First-principles data

* LaNiSb2(102) surface in P4/nmm, no spin: r2SCAN+rVV10 E_surf 0.94 J m-2
* NaBiS2 in R-3m, H_i center: the study of a defect (r2SCAN, against HSE06's band edges) defect formation energy for a midgap Fermi level, minimized over the allowed atomic chemical potentials 1.07 eV, formation energy of interstitial H⁺ with the Fermi level at the valence band maximum 0.01 eV
* LiPN2 in I-42d, (101) surface: r²SCAN (remark: may be polar) E_surf 2.41 J m-2
* cubic Laves phase ThOs2: PBE ΔHf -0.23 eV atom⁻¹